First-principles data

When a defect pair of a substitutional N dopant and a substitutional O dopant in cubic diamond (carbon) (charge -1, Cs symmetry, atom: the defect's O, with 2 C as neighbours) is calculated with r2SCAN, the on-site force constant (stiffest axis, with all other atoms held) is 53.3 eV/Å², the on-site force constant (middle axis, with all other atoms held) is 33.1 eV/Å² and the on-site force constant (softest axis, with all other atoms held) is 12.2 eV/Å².

When InMe3 adsorbed on β-Si3N4(0001) with 6.0 Cl and 6.0 NH per nm² (molecularly adsorbed at 0.67 per nm²) is calculated with HSE06-D3//r2SCAN+rVV10 (remark: not checked against measurements; at best metastable, as a reacted form is lower in r2SCAN+rVV10), the adsorption energy (negative if bound) is -0.52 eV.

When CH2 on Ru(0001) precovered with 1.3 ethylbenzene molecules per nm² (1.59 nm² cell, PhEt: ethylbenzene) is calculated with rev-vdW-DF2, the shortest bond from adsorbate C to surface Ru is 2.06 Å, the shortest bond from adsorbate H to surface Ru is 1.80 Å and the longest C-H bond length within the adsorbate is 1.23 Å.

We ran HSE06 on r2SCAN geometries on an O atom (bonded to 2 In, 1 Ga and 1 Zn; 3.36 Å from the defect) at an O vacancy (charge 0; the missing O was bonded to 1 In and 2 Ga; nearest metals Ga at 1.6 Å, In at 1.7 Å, Ga at 2.2 Å, Zn at 2.9 Å and In at 3.1 Å) in amorphous InGaZnO_x (In/Ga/Zn molar ratio 2/3/1) (remark: such values missed their lab check; a learned potential made the glass; the sign means little, as η is near 1) and found that its quadrupole coupling C_Q of ¹⁷O is 2.00 MHz.

We ran HISS on an O-vacancy defect near the HfO2(100) (orthorhombic)/SiO2 (amorphous) interface (4.4 Å into the amorphous SiO2 from interface 1, at a site bonded to 2 Si, Fermi level at the VBM of orthorhombic HfO2, against O2 molecules) (remark: one site in one model; not converged with the cell's size; not checked against measurements) and found that its formation energy (charge +2) is -3.53 eV.

When a Ti atom (in C6H18N3Ti; bonded to 3 N, and to P of the surface) of the adsorbed product of the step Ti(NMe2)4 → Ti(NMe2)3* + NMe2* on clean (110) surface of InP (adsorbed at an areal density of 0.68/nm²) is calculated with HSE06 ΔSCF on r2SCAN+rVV10 geometries (remark: not checked against measurements; the product may have lower forms; less sure, as electrons probably drifted into a level that the hole pulls down; less sure for a transition metal in a compound), the core-level Ti 2p3/2 binding-energy shift (relative to Ti bonded to 4 N in gaseous Ti(NMe2)4) is 0.24 eV.

When O interstitial close to the Si(001)/HfO2 interface (0.7 Å into the Si from interface 1, the upper (001) face of Si against HfO2, bonded to 2 Hf + 1 Si at charge 0, bonded to 3 Hf at charge -2) is calculated with TASK (remark: one site in one model; one charge is only metastable; includes a wider rearrangement of the stack; the defect moves or rebonds away from this site; not converged with the cell's size; its depth differs with its charge; the same calculation in HSE06 missed its lab check), the transition level above valence band of Si (0/-2) is 1.34 eV.

When the reaction Ti(HN(CH3)2)(N(CH3)2)2CpN* → Ti(N(CH3)2)2CpN* + HN(CH3)2* on N/Ti-terminated TiN(100) is calculated with optB88-vdW//rev-vdW-DF2 (remark: this method puts whole depositions too far uphill), the reaction energy (each species adsorbed separately) is -1.20 eV.

When the oxidative addition reaction CuCl + HBr → CuHBrCl in the gas phase is calculated with transition-state theory with Eckart tunneling on ωB97M-V//ωB97X-D3(BJ) (remark: this method missed its lab check on rates; needs a change of spin, so may be far slower; may be far slower at low pressure; a path in another spin may be far faster), the log10 of the rate constant in cm³ molecule⁻¹ s⁻¹ (100 °C, triplet path, high-pressure limit) is -44.8, the log10 of the rate constant in cm³ molecule⁻¹ s⁻¹ (200 °C, triplet path, high-pressure limit) is -37.7, the log10 of the rate constant in cm³ molecule⁻¹ s⁻¹ (300 °C, triplet path, high-pressure limit) is -33.0 and the log10 of the rate constant in cm³ molecule⁻¹ s⁻¹ (400 °C, triplet path, high-pressure limit) is -29.6.

We ran RPBE//r2SCAN+rVV10 on the reaction SH* → S* + H* (decomposition of an adsorbed fragment; the group's H moves to a surface Ge atom that is bonded to its site, and its S atom bonds to a surface Ge atom that is two bonds from its site) at neighbouring atoms of two dimers in one row (Ge-SH and Ge-H) on Ge(001)-(2×1), bare except at the reaction site (in-plane supercell area 2.56 nm²) (remark: not checked against measurements; a state with two lone dangling bonds may have a lower, spin-polarized form) and found that its reaction energy is 0.38 eV.

We ran r2SCAN+rVV10 on the band of the Si-O stretch of OH bonded to Si (mixed with the bend of OH bonded to Si; motion of the slab's own bonds; 7 modes per cell) at the reacting site before the step O-SiMe3* + Al2Me6 → O-Al2Me5* + SiMe4 (earlier: SiMe3(NMe2) binds at O-H and loses NMe2 as HNMe2) on Q³ α-cristobalite SiO2(101) surface (4.9 SiOH nm⁻²) (1.6 nm² per periodic cell) (remark: not checked against measurements) and found that its infrared intensity (per cell, field normal to the surface) is 580 km/mol.

We ran transition-state theory on r2SCAN+rVV10 on a single W adatom on Au(111) under 1.5% of biaxial tension (remark: not checked against measurements; the adatom is metastable, as it's lower once it enters or rearranges the surface; a lower route may have been missed; the prefactor is assumed, and may be tenfold off) and found that its rate per path of exchange with a surface atom (25 °C) is 3.2e+08 s⁻¹, its rate per path of exchange with a surface atom (100 °C) is 1.9e+09 s⁻¹, its rate per path of exchange with a surface atom (250 °C) is 1.5e+10 s⁻¹ and its rate per path of exchange with a surface atom (400 °C) is 4.6e+10 s⁻¹.

When a freestanding (001) thin film (t = 1.14 nm) of TaP (tantalum monophosphide) (#109) (8 atomic planes, different top and bottom terminations (top: Ta), ordered array of 9 F adatoms per nm² on the upper surface, at 300 K, current flow in the poorer-conducting in-plane ⟨100⟩ direction) is calculated with r2SCAN (remark: not checked against measurements), the ballistic conductance per width is 3.21 G₀/nm, the ballistic conductance per cross-sectional area is 0.218 ×10¹⁵ S/m², the ratio to the bulk's ballistic conductance per area is 4.27 and the ratio to the bulk's conductivity (at the same constant relaxation time) is 2.66.

When a C vacancy decorated with H near the interface of a SiO2 overlayer on the polar faces of 4H-SiC (3.8 Å from the SiO2/4H-SiC(0001) Si-face interface (interface 1), on the 4H-SiC side) is calculated with HSE06 (remark: one site in one model; not checked against measurements), the binding energy (positive if bound) relative to interstitial H 7.0 Å into the 4H-SiC (Fermi level at the VBM of 4H-SiC) is 0.87 eV and the binding energy (positive if bound) relative to interstitial H 7.0 Å into the 4H-SiC (Fermi level at mid-gap of 4H-SiC) is 2.62 eV.

When migration of the C atom deeper into ZrSi2 at its Si-terminated (021) surface (axes c < a < b, 1.6 C atoms/nm², from its most stable site up to 2.58 Å deep to that 2.58 to 5.16 Å deep) is calculated with RPBE + harmonic transition-state theory on rescaled rev-vdW-DF2 geometries and vibrations (remark: not checked against measurements; a host atom moved far off its site), the log10 of the rate constant in s⁻¹ (200 °C) is -10.8, the log10 of the rate constant in s⁻¹ (300 °C) is -6.6 and the log10 of the rate constant in s⁻¹ (400 °C) is -3.7.

We ran HSE06 ΔSCF on r2SCAN geometries on a defect pair of a Ga-for-Zr substitution and a Ge-for-Zr substitution in m-zirconium(IV) oxide (charge -3, atom: O with 1 Ga at 1.93 Å and 2 Zr at 2.13 to 2.16 Å, 1.9 Å from the defect) (remark: such values missed their lab check) and found that its core-level O 1s binding-energy shift (relative to the same site in the perfect crystal) is -1.18 eV and its core-level O 1s binding-energy shift (relative to the mean over O's sites in the perfect crystal) is -0.93 eV.

We ran PBEsol (partly with r2SCAN force constants) + T-matrix and Boltzmann transport on a Re-for-C substitution in 4H-carborundum (4H structure, C(k) site, net charge +1, spin 2S = 2, Re off-center after relaxation, free-carrier scattering omitted, 1E20 defects/cc, isotropic average) (remark: the same calculation in r2SCAN missed its lab check on dopants that give free carriers; the defect's scattering is probably a little low; leaves out scattering by the defect's spin or reorientation; from a small supercell, whose images affect the defect strongly) and found that its lattice thermal conductivity at 300 K (with only the defect's force-constant change) is 220 W/(m K).

When an In atom (bonded to 5 O; 3.00 Å from the defect) at an O vacancy (charge +2; the missing O was bonded to 2 In and 1 Ga; nearest metals Ga at 2.0 Å, In at 2.1 Å, In at 2.5 Å, In at 3.0 Å and In at 3.2 Å) in amorphous In-Ga oxide (In:Ga = 1:2) is calculated with r2SCAN (remark: not checked against measurements; a learned potential made the glass; without the cell's charged background, about 0.2 eV higher per unit of positive charge; with the core hole its sign may differ), the initial-state In 1s binding-energy shift (relative to its element's mean in the defect-free film) is 0.05 eV and the initial-state In 1s binding-energy shift (relative to the same atom without the defect) is 0.17 eV.

When Rh(MeCp)(chd) adsorbed on Rh(111) precovered with 5.7 NH per nm² (1.57 nm² cell, chd: 1,3-cyclohexadiene) is calculated with RPBE//rev-vdW-DF2 (remark: the same calculation in rev-vdW-DF2 missed its lab check on clean surfaces; it binds differently on the clean surface), the change in adsorption energy from the clean surface (positive if weaker) is -0.23 eV.

When diffusion of the interstitial N along the coincidence interface of Si-terminated NiSi2(111) with N-terminated TiN(111) (matched at 7:12 surface cells, rotated by 10.9°, TiN strained by -2.8% and -2.8%) is calculated with PBEsol (remark: the same calculation in r2SCAN missed its lab check; an idealized interface), the segregation energy from the same defect in bulk NiSi2 (negative if bound) is -1.92 eV.

When a defect pair of a Ba-for-Hf substitution and an O-site vacancy in monoclinic hafnium(IV) oxide (O site surrounded by 3 Hf atoms averaging 2.08 Å away, m_tot(q = -1) = 1 μB, m_tot(q = -2) = 0 μB) is calculated with HSE06 (remark: the host also self-traps holes; such energies were too low in their lab check), the vertical emission energy if radiative (hole capture at charge -2) is 4.21 eV.

We ran LAK on r2SCAN+rVV10 geometries on hexagonal 2H-WSe2 (P63/mmc) with W sites 4.17% occupied by Mn (6.7×10²⁰ dopants/cm³) (layered bulk, q = 0 dopants in a periodic supercell, cell fixed at the host r2SCAN+rVV10 lattice, dopant site mm2, spin-orbit coupling not included) (remark: not checked against measurements; another form is close in energy, and other methods may prefer it; the valence band edge is ill-defined) and found that its mean energy of the minority-spin Mn d level in the conduction band (above the valence band edge) is 2.02 eV, its bottom of the minority-spin Mn d level in the conduction band (above the valence band edge) is 1.46 eV, its top of the minority-spin Mn d level in the conduction band (above the valence band edge) is 2.33 eV, its filling of the minority-spin Mn d level in the conduction band is 0.0 % and its share on Mn of the minority-spin Mn d level in the conduction band is 37 %.

When the elementary step HCOOH* → HCOO* + H* on I-covered Mo(321) with 5.4 preadsorbed I atoms per nm² (slab cell with a surface area of 1.11 nm²) is calculated with r2SCAN+rVV10//rev-vdW-DF2 (remark: not checked against measurements; the layer rearranges into a higher form than its reference, and a lower one may exist), the reaction energy (each species adsorbed separately) is -1.22 eV.

We ran HSE06 on Pd in an interstitial position in HfZrO4 (hafnium zirconate) (#4) (ordered alloy) (remark: a further charge may be stable; a lower state may be missing; this method missed its lab check) and found that its highest stable charge is 4 e and its lowest stable charge is -4 e.

We ran HSE06 on Ga substituting for Al near the interface of Al2O3 on GaN(0001) (depth 4.8 Å in a-Al2O3 from interface 1 with the Ga face (0001) of GaN, site with 4 O neighbours) (remark: one site in one model; a metastable level; this method missed its lab check; includes rebonding) and found that its vertical level above valence band of GaN (charge -2 to -1) is 1.18 eV, its relaxation energy after the vertical transition (charge -2 to -1) is 1.78 eV and its mass-weighted displacement ΔQ between the charge states (-1/-2) is 14.3 amu^½ Å.

We ran r2SCAN on a defect pair of a F-for-O substitution and a Li-for-Be substitution in wurtzite beryllium monoxide (#186) (charge 0, atom: Li with 3 O at 1.79 to 1.80 Å and 1 F at 1.85 Å, part of the defect) and found that its Bader charge of Li (ground state) is 0.82 e.

When a single W adatom on W(110) with 25% of the surface-layer atoms replaced by Cr is calculated with transition-state theory on RPBE with PBEsol's prefactor (remark: not checked against measurements; the slab's magnetism may be an artefact; the added element's arrangement is assumed), the rate per path of hopping in the easiest direction (25 °C) is 6.7e-12 s⁻¹, the rate per path of hopping in the easiest direction (100 °C) is 3.4e-07 s⁻¹, the rate per path of hopping in the easiest direction (250 °C) is 0.080 s⁻¹ and the rate per path of hopping in the easiest direction (400 °C) is 75 s⁻¹.

We ran G0W0 from r2SCAN + r2SCAN relaxation energies on a Se-for-O substitution in bixbyite dysprosium sesquioxide (remark: an unsure finite-size correction; the carriers may be the host's own; a charge may not be stable; the host's gap may be too narrow; not converged with the cell's size; not checked against measurements; 4f levels left out) and found that its transition level above valence band (+6/+4) is 0.43 eV.

We ran r2SCAN on Hf in solid solution in V2N (divanadium nitride) (#162) (Δμi ≤ 0 and vacancy E_f ≥ 0 as the only bounds on the rich limits, no limits from other compounds) (remark: this method missed its lab check) and found that its equilibrium activation energy of diffusion by V vacancies, from its most stable site (V-rich) is 5.14 eV and its equilibrium activation energy of diffusion by V vacancies, from its most stable site (N-rich) is 3.50 eV.

We ran HISS on Ge on Si's site next to interstitial Si in diamond cubic Si (Fd-3m) (net spin 0 μB at charge +2 and 1 μB at charge +1) (remark: one charge is never the lowest (negative U); such values missed their lab check) and found that its relaxation energy (charge +2, from the geometry of charge +1) is 0.44 eV, its Huang Rhys factor (charge +2, from the geometry of charge +1) is 23, its effective phonon energy (charge +2, along the +2/+1 configuration coordinate) is 19 meV, its relaxation energy (charge +1, from the geometry of charge +2) is 0.26 eV, its Huang Rhys factor (charge +1, from the geometry of charge +2) is 13 and its effective phonon energy (charge +1, along the +2/+1 configuration coordinate) is 20 meV.

We ran r2SCAN+rVV10 on monolayer TaOClI in the NbOI2 structure, Cl on the upper side and I on the lower side (polar initial guess, then relaxed) (remark: not checked against measurements; it has no polar well) and found that its thickness between its outer atomic planes is 4.26 Å and its electrostatic potential step (vacuum above minus below) is -1.028 V.

We ran r2SCAN ΔSCF on r2SCAN+rVV10 geometries on a C atom (in a molecule with no bond to the surface; bonded to H, 2 C and Hf; one of 10 alike) of intact adsorbed HfCp2Me2 on amorphous Al2O3 surface with OH at an areal density of 7.2 nm⁻² (adsorbed at an areal density of 0.90/nm²) (remark: not checked against measurements; one small patch, and a learned potential made the glass; the surface is metastable, as it has a lower form) and found that its core-level C 1s binding-energy shift (relative to C bonded to H, 2 C and Hf in gaseous HfCp2Me2) is -0.86 eV, its initial-state part of the C 1s shift (relative to C bonded to H, 2 C and Hf in gaseous HfCp2Me2) is -0.06 eV and its final-state (screening) part of the C 1s shift (relative to C bonded to H, 2 C and Hf in gaseous HfCp2Me2) is -0.80 eV.